Computed values

With DFT-PBE, we obtain for B substituting for Si in Ti3Si3N8 (space group P-6) (1 in 9) a length of lattice vector a of 8.039 Å, a cell parameter along the c axis of 3.032 Å, a ⟨d⟩ from the doped site to its 4 NNs of 1.632 Å and a change in cell volume per atom of -1.598 %.